r²SCAN+rVV10 predicts that a W atom (in F5W; bonded to 5 F, and to Pt of the surface) of the adsorbed product of the step WF6 → WF5* + F* on Pt(111) (clean surface) (surface coverage 0.94 nm⁻²) (remark: the program warned about the relaxation's electronic state; the product may have lower forms) has a W-F bond length (min) of 1.86 Å, a largest bonded W–F distance of 1.87 Å, a W–Pt bond length to the surface of 2.46 Å and a perpendicular height above the outermost heavy atom of the adsorbate-free substrate of 2.7 Å.